Calculated properties

La2YCu2Al7 (space group #166) by r²SCAN → minimum Cu–Al interatomic distance 2.50 Å, Al–Al nearest-neighbor distance 2.75 Å, minimum Y–Cu interatomic distance 3.22 Å, minimum La–Al interatomic distance 3.28 Å
ZrCuZn3 (space group #11) by r²SCAN → shear modulus of elasticity 38.5 GPa, Young's modulus 104 GPa, Poisson's ratio (μ) 0.35, mass density 7.69 g/cm^3, hydrostatic bulk modulus 111 GPa, universal elastic anisotropy index 4.3